Relaxed structures from a DFT study of these cases:
- bis(acetylacetonato)dicarbonylruthenium adsorbed on a full inhibitor layer of bis(dimethylamino)dimethylsilane (bound by SiMe2(NMe2)2 → SiC6H17N2* + ½ H2; 1.9 per nm²) on bare Ru(0001)
- the reaction Ru(acac)2(CO)2 → Ru(acac)2(CO)* + CO* (Ru(acac)2(CO)2 = bis(acetylacetonato)dicarbonylruthenium) at a full inhibitor layer of bis(dimethylamino)dimethylsilane (bound by SiMe2(NMe2)2 → SiC6H17N2* + ½ H2; 1.9 per nm²) on bare Ru(0001)
- the reaction [C6H17N2Si]* + Ru(acac)2(CO)2 → [C6H17N2Si]Ru(acac)2(CO)* + CO (Ru(acac)2(CO)2 = bis(acetylacetonato)dicarbonylruthenium) at a full inhibitor layer of bis(dimethylamino)dimethylsilane (bound by SiMe2(NMe2)2 → SiC6H17N2* + ½ H2; 1.9 per nm²) on bare Ru(0001)
- bis(acetylacetonato)dicarbonylruthenium adsorbed on a full inhibitor layer of bis(dimethylamino)dimethylsilane (bound by SiMe2(NMe2)2 → SiC6H17N2* + ½ H2; 1.9 per nm²), less one molecule per cell, on bare Ru(0001)
- the reaction Ru(acac)2(CO)2 → Ru(acac)2(CO)* + CO* (Ru(acac)2(CO)2 = bis(acetylacetonato)dicarbonylruthenium) at a full inhibitor layer of bis(dimethylamino)dimethylsilane (bound by SiMe2(NMe2)2 → SiC6H17N2* + ½ H2; 1.9 per nm²), less one molecule per cell, on bare Ru(0001)

They can include metastable forms and reference structures, such as a clean host or a free molecule. Learned potentials proposed many of the starting structures, and made any amorphous part.

A slab (C24H48N4O6Ru101Si2), relaxed in r2SCAN+rVV10 with the first 50 atoms held:
185
Lattice="13.485 0 0 -6.7425 11.6784 0 0 0 27.5" pbc="T T F"
Ru 0 1.557 6
Ru 2.697 1.557 6
Ru 5.394 1.557 6
Ru 8.091 1.557 6
Ru 10.788 1.557 6
Ru -1.349 3.893 6
Ru 1.348 3.893 6
Ru 4.045 3.893 6
Ru 6.742 3.893 6
Ru 9.439 3.893 6
Ru -2.697 6.229 6
Ru 0 6.229 6
Ru 2.697 6.229 6
Ru 5.394 6.229 6
Ru 8.091 6.229 6
Ru -4.046 8.564 6
Ru -1.349 8.564 6
Ru 1.348 8.564 6
Ru 4.045 8.564 6
Ru 6.742 8.564 6
Ru -5.394 10.9 6
Ru -2.697 10.9 6
Ru 0 10.9 6
Ru 2.697 10.9 6
Ru 5.394 10.9 6
Ru 1.348 0.779 8.126
Ru 4.045 0.779 8.126
Ru 6.742 0.779 8.126
Ru 9.439 0.779 8.126
Ru 12.136 0.779 8.126
Ru 0 3.114 8.126
Ru 2.697 3.114 8.126
Ru 5.394 3.114 8.126
Ru 8.091 3.114 8.126
Ru 10.788 3.114 8.126
Ru -1.349 5.45 8.126
Ru 1.348 5.45 8.126
Ru 4.045 5.45 8.126
Ru 6.742 5.45 8.126
Ru 9.439 5.45 8.126
Ru -2.697 7.786 8.126
Ru 0 7.786 8.126
Ru 2.697 7.786 8.126
Ru 5.394 7.786 8.126
Ru 8.091 7.786 8.126
Ru -4.046 10.121 8.126
Ru -1.349 10.121 8.126
Ru 1.348 10.121 8.126
Ru 4.045 10.121 8.126
Ru 6.742 10.121 8.126
Ru 8.082 1.553 10.238
Ru -1.338 3.891 10.242
Ru 9.442 3.907 10.237
Ru -0.003 6.229 10.239
Ru 5.397 6.219 10.244
Ru 8.086 6.222 10.248
Ru -1.34 8.553 10.244
Ru 1.333 8.57 10.242
Ru 6.744 8.564 10.243
Ru -5.392 10.901 10.248
Ru -2.695 10.899 10.246
Ru 0.005 10.902 10.234
Ru 2.697 10.9 10.25
Ru 5.395 10.9 10.247
Ru -0.004 1.569 10.267
Ru 2.694 1.561 10.262
Ru 5.392 1.554 10.257
Ru 10.805 1.564 10.253
Ru 1.346 3.887 10.262
Ru 4.051 3.894 10.255
Ru 6.724 3.9 10.269
Ru -2.696 6.235 10.27
Ru 2.697 6.226 10.259
Ru -4.027 8.567 10.254
Ru 4.032 8.578 10.258
Ru 1.378 0.779 12.287
Ru 4.026 0.768 12.277
Ru 6.742 0.805 12.277
Ru 9.471 0.804 12.279
Ru 2.671 3.111 12.283
Ru 8.089 3.125 12.259
Ru 10.737 3.09 12.286
Ru -1.346 5.47 12.304
Ru 1.343 5.487 12.276
Ru 4.009 5.473 12.328
Ru 9.423 5.452 12.271
Ru 2.687 7.8 12.303
Ru 5.377 7.825 12.268
Ru 8.101 7.811 12.265
Ru 0.041 7.853 12.341
Ru -4.074 10.124 12.295
Ru 4.052 10.098 12.291
Ru 6.746 10.084 12.261
Ru 12.175 0.723 12.357
Ru 5.373 3.086 12.377
Ru -0.013 3.158 12.403
Ru 6.756 5.461 12.367
Ru -2.739 7.793 12.355
Ru -1.32 10.117 12.428
Ru 1.348 10.177 12.488
C 10.178 2.4 14.237
H -2.098 4.781 14.156
H 9.675 1.413 14.384
O -3.548 8.349 14.372
C -1.613 10.39 14.354
C 1.27 10.785 14.39
H 0.991 1.139 14.463
C 3.807 5.6 14.46
H 5.692 7.487 14.544
N 12.428 0.597 14.622
H 3.141 3.026 14.634
N 5.264 3.032 14.64
H -0.486 5.564 14.551
N 6.735 5.625 14.632
H 7.463 7.587 14.62
Ru 0.048 9.251 14.588
H -6.078 11.081 14.634
N -0.505 3.444 14.69
H 3.897 1.422 14.782
H 7.295 2.417 14.825
H 9.535 3.106 14.766
C -1.184 4.752 14.793
H 2.876 5.149 14.81
H 8.84 5.678 14.794
H 3.749 6.649 14.754
H 5.24 10.228 14.791
H 6.106 1.124 14.904
C 0.354 0.393 14.969
C 6.592 7.045 14.993
Si 11.773 2.181 15.101
C 3.969 2.469 15.085
O -2.342 10.94 15.12
H 3.854 11.289 15.113
C 6.31 2.154 15.206
H 8.1 4.107 15.167
Si 5.258 4.754 15.159
O 1.699 11.581 15.18
H 1.258 4.389 15.302
C 7.984 5.179 15.273
C 4.927 11.171 15.256
O -0.884 7.538 15.419
H 7.868 9.363 15.408
O 1.759 8.366 15.525
H 1.242 2.649 15.627
C 0.638 3.549 15.621
C -3.698 8.417 15.633
H -1.541 4.954 15.813
H 0.526 0.466 16.055
H 6.542 7.181 16.084
H 4.313 8.38 16.078
C -4.819 9.283 16.142
H 3.874 2.507 16.182
H 6.314 2.18 16.303
H 7.992 5.437 16.34
H -4.397 10.28 16.294
H 5.139 11.126 16.333
C -1.57 7.403 16.474
H 0.291 3.752 16.642
C -2.898 7.809 16.613
C 2.286 8.69 16.636
O -0.328 10.028 16.598
H 3.582 7.016 16.91
C 3.648 8.105 16.899
C 11.58 2.19 16.969
C 5.344 4.723 17.045
H 8.272 8.928 17.096
H 10.733 1.556 17.242
H 11.359 3.198 17.333
H -0.06 6.159 17.338
H 6.135 4.082 17.441
H 5.515 5.729 17.437
H -1.026 1.83 17.51
H 4.397 4.381 17.469
H -3.305 7.799 17.618
C 1.741 9.512 17.625
C 0.481 10.12 17.557
C -0.862 6.818 17.673
H 4.069 8.452 17.841
H -0.387 7.634 18.228
H -1.537 6.29 18.348
H 6.798 0.34 18.403
H 2.337 9.685 18.51
C 0.014 10.97 18.712
H -1.029 10.741 18.931
H 0.624 10.841 19.605

A slab (C24H48N4O6Ru101Si2), relaxed in r2SCAN+rVV10 with the first 50 atoms held:
185
Lattice="13.485 0 0 -6.7425 11.6784 0 0 0 27.5" pbc="T T F"
Ru 0 1.557 6
Ru 2.697 1.557 6
Ru 5.394 1.557 6
Ru 8.091 1.557 6
Ru 10.788 1.557 6
Ru -1.349 3.893 6
Ru 1.348 3.893 6
Ru 4.045 3.893 6
Ru 6.742 3.893 6
Ru 9.439 3.893 6
Ru -2.697 6.229 6
Ru 0 6.229 6
Ru 2.697 6.229 6
Ru 5.394 6.229 6
Ru 8.091 6.229 6
Ru -4.046 8.564 6
Ru -1.349 8.564 6
Ru 1.348 8.564 6
Ru 4.045 8.564 6
Ru 6.742 8.564 6
Ru -5.394 10.9 6
Ru -2.697 10.9 6
Ru 0 10.9 6
Ru 2.697 10.9 6
Ru 5.394 10.9 6
Ru 1.348 0.779 8.126
Ru 4.045 0.779 8.126
Ru 6.742 0.779 8.126
Ru 9.439 0.779 8.126
Ru 12.136 0.779 8.126
Ru 0 3.114 8.126
Ru 2.697 3.114 8.126
Ru 5.394 3.114 8.126
Ru 8.091 3.114 8.126
Ru 10.788 3.114 8.126
Ru -1.349 5.45 8.126
Ru 1.348 5.45 8.126
Ru 4.045 5.45 8.126
Ru 6.742 5.45 8.126
Ru 9.439 5.45 8.126
Ru -2.697 7.786 8.126
Ru 0 7.786 8.126
Ru 2.697 7.786 8.126
Ru 5.394 7.786 8.126
Ru 8.091 7.786 8.126
Ru -4.046 10.121 8.126
Ru -1.349 10.121 8.126
Ru 1.348 10.121 8.126
Ru 4.045 10.121 8.126
Ru 6.742 10.121 8.126
Ru 2.691 1.552 10.247
Ru 8.085 1.56 10.227
Ru 10.807 1.559 10.248
Ru -1.339 3.884 10.238
Ru 9.442 3.905 10.24
Ru -0.001 6.223 10.239
Ru 5.397 6.218 10.248
Ru 8.088 6.221 10.245
Ru 1.351 8.548 10.226
Ru -1.357 8.572 10.248
Ru 6.748 8.564 10.239
Ru -5.386 10.907 10.235
Ru 2.704 10.896 10.242
Ru 5.394 10.895 10.239
Ru -0.007 1.566 10.267
Ru 5.397 1.559 10.262
Ru 1.346 3.885 10.261
Ru 4.052 3.893 10.254
Ru 6.724 3.901 10.274
Ru -2.7 6.236 10.259
Ru 2.705 6.232 10.27
Ru -4.028 8.563 10.274
Ru 4.03 8.567 10.26
Ru -2.688 10.902 10.253
Ru -0.01 10.905 10.256
Ru 1.359 0.786 12.278
Ru 4.041 0.791 12.332
Ru 6.755 0.813 12.281
Ru 9.469 0.806 12.272
Ru 2.68 3.095 12.283
Ru 8.084 3.128 12.265
Ru 10.734 3.074 12.274
Ru -1.341 5.451 12.285
Ru 1.344 5.463 12.284
Ru 4.006 5.487 12.342
Ru 9.415 5.458 12.273
Ru 0.035 7.82 12.315
Ru 2.662 7.802 12.348
Ru 5.389 7.825 12.268
Ru 8.105 7.813 12.272
Ru 4.069 10.104 12.289
Ru 6.775 10.08 12.259
Ru 12.183 0.701 12.358
Ru -0.019 3.132 12.399
Ru 5.36 3.099 12.39
Ru 6.756 5.48 12.38
Ru -2.7 7.759 12.393
Ru -4.082 10.108 12.354
Ru -1.297 10.092 12.424
Ru 1.353 10.186 12.373
C -2.667 10.894 13.723
C 10.13 2.3 14.195
H -2.244 4.63 14.159
H 9.641 1.3 14.322
C 1.317 10.652 14.29
H -0.643 5.499 14.402
H 1.001 0.913 14.54
C 3.774 5.687 14.476
O -2.278 7.566 14.477
Ru 0.785 8.783 14.497
N 12.393 0.509 14.637
H 3.1 3.129 14.615
N -0.572 3.384 14.639
N 6.708 5.71 14.644
H 5.617 7.548 14.578
H 7.387 7.71 14.62
H 9.456 2.974 14.734
N 5.222 3.107 14.666
C -1.298 4.67 14.731
H 2.844 5.233 14.826
H 8.806 5.795 14.843
H 3.712 6.731 14.804
H 5.104 10.153 14.784
H -6.175 10.897 14.82
H 3.828 1.53 14.895
H 7.235 2.447 14.87
O -2.779 10.964 14.924
H 6.017 1.182 14.971
C 6.54 7.133 15.004
C 0.295 0.251 15.065
Si 11.73 2.105 15.071
C 3.908 2.592 15.123
H 8.095 4.198 15.14
H -4.387 8.778 15.143
H 3.76 11.276 15.064
O 1.502 11.535 15.081
Si 5.226 4.837 15.169
C 4.821 11.113 15.237
C 6.244 2.214 15.255
H 1.16 4.384 15.266
C 7.955 5.263 15.291
H 1.212 2.628 15.512
C 0.579 3.507 15.558
O 0.317 6.999 15.654
C -2.594 7.747 15.686
H -1.571 4.928 15.762
O 2.449 8.575 15.754
C -3.869 8.457 16.047
O -0.264 9.638 16.025
H 0.417 0.4 16.148
H 6.504 7.265 16.096
H 3.786 2.718 16.209
H 4.995 11.058 16.32
H 6.25 2.271 16.351
H 7.936 5.475 16.369
H 0.238 3.657 16.589
H 8.974 7.804 16.644
H -3.637 9.342 16.642
C -0.445 6.891 16.669
C -1.789 7.266 16.745
C 11.504 2.161 16.936
H 4.599 8.648 17.008
C 2.486 8.978 16.958
C 5.296 4.839 17.056
H 10.659 1.521 17.207
C 0.198 9.96 17.159
H 11.26 3.176 17.263
H 5.434 5.861 17.417
H -1.377 11.362 17.432
H 12.376 1.832 17.506
H 6.098 4.231 17.482
H 4.352 4.489 17.477
H 1.039 5.688 17.631
C 1.477 9.661 17.649
H -2.242 7.266 17.732
C 3.752 8.623 17.695
C 0.202 6.326 17.916
C -0.789 10.674 18.041
H 3.661 7.597 18.066
H -0.502 5.768 18.535
H 0.606 7.148 18.514
H 3.938 9.278 18.545
H -1.483 9.937 18.457
H 1.702 9.978 18.659
H -0.306 11.202 18.861

A slab (C24H48N4O6Ru101Si2), relaxed in r2SCAN+rVV10 with the first 50 atoms held:
185
Lattice="13.485 0 0 -6.7425 11.6784 0 0 0 27.5" pbc="T T F"
Ru 0 1.557 6
Ru 2.697 1.557 6
Ru 5.394 1.557 6
Ru 8.091 1.557 6
Ru 10.788 1.557 6
Ru -1.349 3.893 6
Ru 1.348 3.893 6
Ru 4.045 3.893 6
Ru 6.742 3.893 6
Ru 9.439 3.893 6
Ru -2.697 6.229 6
Ru 0 6.229 6
Ru 2.697 6.229 6
Ru 5.394 6.229 6
Ru 8.091 6.229 6
Ru -4.046 8.564 6
Ru -1.349 8.564 6
Ru 1.348 8.564 6
Ru 4.045 8.564 6
Ru 6.742 8.564 6
Ru -5.394 10.9 6
Ru -2.697 10.9 6
Ru 0 10.9 6
Ru 2.697 10.9 6
Ru 5.394 10.9 6
Ru 1.348 0.779 8.126
Ru 4.045 0.779 8.126
Ru 6.742 0.779 8.126
Ru 9.439 0.779 8.126
Ru 12.136 0.779 8.126
Ru 0 3.114 8.126
Ru 2.697 3.114 8.126
Ru 5.394 3.114 8.126
Ru 8.091 3.114 8.126
Ru 10.788 3.114 8.126
Ru -1.349 5.45 8.126
Ru 1.348 5.45 8.126
Ru 4.045 5.45 8.126
Ru 6.742 5.45 8.126
Ru 9.439 5.45 8.126
Ru -2.697 7.786 8.126
Ru 0 7.786 8.126
Ru 2.697 7.786 8.126
Ru 5.394 7.786 8.126
Ru 8.091 7.786 8.126
Ru -4.046 10.121 8.126
Ru -1.349 10.121 8.126
Ru 1.348 10.121 8.126
Ru 4.045 10.121 8.126
Ru 6.742 10.121 8.126
Ru 2.69 1.546 10.244
Ru 8.081 1.556 10.227
Ru 10.804 1.559 10.246
Ru -1.339 3.885 10.237
Ru 9.442 3.907 10.241
Ru -0.002 6.221 10.239
Ru 5.394 6.22 10.246
Ru 1.354 8.545 10.228
Ru -1.361 8.573 10.248
Ru 6.756 8.568 10.242
Ru -5.395 10.902 10.218
Ru -2.689 10.9 10.242
Ru 2.703 10.897 10.244
Ru 5.397 10.893 10.249
Ru -0.004 1.566 10.277
Ru 5.393 1.566 10.269
Ru 1.343 3.885 10.261
Ru 4.051 3.898 10.257
Ru 6.724 3.902 10.277
Ru -2.698 6.242 10.268
Ru 2.703 6.234 10.27
Ru 8.087 6.226 10.259
Ru -4.038 8.557 10.261
Ru 4.026 8.565 10.26
Ru -0.004 10.9 10.265
Ru 1.371 0.791 12.277
Ru 4.062 0.775 12.28
Ru 6.722 0.788 12.286
Ru 9.463 0.811 12.269
Ru 2.673 3.095 12.278
Ru 8.089 3.134 12.264
Ru 10.734 3.078 12.271
Ru -1.343 5.451 12.289
Ru 1.343 5.465 12.284
Ru 3.999 5.484 12.341
Ru 9.415 5.459 12.276
Ru 0.031 7.813 12.316
Ru 5.386 7.823 12.269
Ru 8.096 7.801 12.282
Ru -1.303 10.128 12.333
Ru 4.07 10.098 12.289
Ru 6.752 10.083 12.263
Ru 12.171 0.703 12.355
Ru -0.022 3.125 12.394
Ru 5.362 3.104 12.377
Ru 6.749 5.485 12.38
Ru -2.691 7.773 12.402
Ru 2.665 7.801 12.351
Ru -4.031 10.143 12.446
Ru 1.354 10.19 12.375
C 10.09 2.316 14.182
H -2.247 4.62 14.191
C -3.742 10.641 14.199
H 9.584 1.324 14.317
C 1.273 10.656 14.289
H -0.631 5.463 14.386
C 3.725 5.629 14.471
O -2.247 7.565 14.528
Ru 0.77 8.776 14.487
N 12.305 0.487 14.637
H 0.92 0.826 14.579
H 3.115 3.025 14.631
N -0.585 3.348 14.635
H 5.524 7.512 14.607
H 7.287 7.72 14.629
H 9.426 3.006 14.712
N 5.239 3.08 14.653
C -1.29 4.644 14.74
N 6.66 5.702 14.655
H 3.913 1.444 14.766
H 7.272 2.477 14.839
H 2.806 5.136 14.797
H 3.627 6.663 14.82
H 4.969 10.143 14.766
H 7.169 10.824 14.831
H 6.092 1.182 14.944
H 8.754 5.819 14.86
C 6.462 7.12 15.025
H 3.645 11.294 15.027
C 0.188 0.184 15.086
Si 11.685 2.097 15.068
C 3.955 2.487 15.084
H 8.07 4.209 15.128
O 1.441 11.531 15.094
C 6.291 2.219 15.232
Si 5.19 4.804 15.169
C 4.698 11.109 15.215
H 1.155 4.318 15.279
C 7.911 5.268 15.299
H -4.476 8.421 15.334
O -3.585 10.986 15.309
H 1.197 2.555 15.474
C 0.571 3.437 15.551
O 0.392 6.969 15.62
H -1.528 4.91 15.775
C -2.545 7.612 15.754
O 2.428 8.636 15.772
O -0.35 9.609 15.983
H 6.436 7.248 16.117
H 0.296 0.307 16.173
H 3.847 2.511 16.179
C -3.873 8.161 16.2
H 6.304 2.271 16.329
H 4.852 11.043 16.301
H 7.889 5.458 16.38
H 0.24 3.561 16.589
C -0.332 6.816 16.655
C -1.685 7.143 16.775
H 9.089 7.435 16.826
H -3.717 9.062 16.794
C 11.455 2.164 16.931
C 2.408 9.022 16.982
C 5.231 4.795 17.055
H 4.523 8.707 17.088
C 0.078 9.925 17.135
H 10.595 1.546 17.201
H 11.236 3.185 17.258
H 5.25 5.823 17.425
H -1.559 11.262 17.394
H 12.317 1.812 17.502
H 4.319 4.342 17.451
H 6.082 4.269 17.494
H 1.251 5.682 17.542
C 1.351 9.652 17.651
H -2.118 7.07 17.767
C 3.664 8.713 17.759
C 0.365 6.228 17.866
C -0.945 10.601 18.007
H 3.571 7.71 18.188
H -0.291 5.573 18.443
H -1.608 9.837 18.425
H 0.693 7.038 18.522
H 3.83 9.416 18.575
H 1.538 9.961 18.672
H -0.488 11.153 18.827
